First-principles data

compound; case; functional; remark; C_Q(⁶⁷Zn) [MHz]; EFG tensor asymmetry
glassy InGaZnO4; "Zn atom (bonded to 4 O; 3.95 Å from the defect) at interstitial H (charge +1; as a hydroxyl; nearest metals Ga at 2.4 Å, In at 2.6 Å, Ga at 2.8 Å, Ga at 2.9 Å and Zn at 3.0 Å)"; r2SCAN; "such values missed their lab check; a learned potential made the glass; includes a lasting rearrangement of the glass"; -22.6; 0.69